| formula | case | theory | remark | result |
|---|---|---|---|---|
| defect complex V_O + 2 H near the heterointerface of an amorphous Al2O3 film on amorphous InGaZn4O7 | 1.0 Å into the a-InGaZn4O7 from interface 1 | HISS | one site in one model; a metastable level in HSE06; the same calculation in HSE06 missed its lab check | thermodynamic charge-state transition energy (+1/0) measured from the valence band top of amorphous InGaZn4O7 1.41 eV |
| N on O's site near the interface of amorphous HfO2 on amorphous InGaZn4O7 | 6.7 Å into the amorphous InGaZn4O7 from interface 1 | TASK | one site in one model; a metastable level in HSE06; the glass itself may hold the carrier; the same calculation in HSE06 missed its lab check | thermodynamic charge-state transition energy (0/-1) measured from the valence band top of amorphous InGaZn4O7 0.75 eV |